Compound & Functional & Remark & Result \\
\hline
film of CdSnP₂(110) (I4̄2d) on NdPdBi(110) (F4̄3m) & r²SCAN+rVV10 & - & ideal work of separation 1.31 J/m²; shortest interfacial contact distance 2.39 angstrom; interface dipole 1.13 eV \\
film of TiSi(001) (Pnma) on PdS(110) (P4₂/m) & r²SCAN+rVV10 & this method failed a lab check: work of separation & ideal work of separation 1.98 J/m² \\
R-3c LaCuO3(11-20) on Fd-3m Gd2Sn2O7(110) & r²SCAN+rVV10 & this method failed a lab check: work of separation & ideal work of separation 1.04 J/m² \\
I4/mmm SrO2(001) on P-4m2 Ga2AsP(001) [zincblende (100)] & r²SCAN+rVV10 & - & ideal work of separation 0.44 J/m²; shortest interfacial contact distance 2.08 angstrom; interface dipole -1.26 eV \\
film of TmIn₃(110) (Pm3̄m) on Gd₂O₃(110) (Ia3̄) & r²SCAN+rVV10 & this method failed a lab check: work of separation & ideal work of separation 1.36 J/m² \\
Fm-3m SrSe(100) on P-4m2 InGaAs2(100) [zincblende (110)] & r²SCAN+rVV10 & - & ideal work of separation 0.39 J/m²; shortest interfacial contact distance 2.80 angstrom; interface dipole -1.11 eV \\
film of Ta₆S(101̄) (C2/c) on CoSi₂(110) (Fm3̄m) & r²SCAN+rVV10 & - & ideal work of separation 4.14 J/m²; shortest interfacial contact distance 2.24 angstrom; contact potential difference Φ(Ta₆S) − Φ(CoSi₂) -1.10 eV \\
TiSi₂(010) (C49 structure)/Co(0001) interface & r²SCAN+rVV10 & this method failed its lab check & ideal work of separation 3.83 J/m²; W_adh (upper limit 2 × metal surface energy) 3.83 J/m²; contact angle 60 deg \\
P63/mmc Ta3AlC2(0001) on R3m MoS2(0001) & r²SCAN+rVV10 & this method failed a lab check: work of separation & ideal work of separation 2.32 J/m² \\
film of CdGeAs₂(110) (I4̄2d) on AlInAs₂(112) (P4̄m2) [zincblende (110)], coincidence cell 3 & r²SCAN+rVV10 & - & work of separation W_sep 1.44 J/m²; shortest interfacial contact distance 2.44 angstrom; interface dipole 0.01 eV \\
Pm-3m KHgF3(110) on Imma Zn2SnO4(100) [spinel (110)] & r²SCAN+rVV10 & - & ideal work of separation 1.71 J/m²; shortest interfacial contact distance 1.89 angstrom; interface dipole 0.50 eV \\
I4/m Ba2CaWO6(101) on Cm InGa3N4(010) [wurtzite (11-20)] & r²SCAN+rVV10 & - & ideal work of separation 1.39 J/m²; shortest interfacial contact distance 1.93 angstrom; interface dipole -2.74 eV \\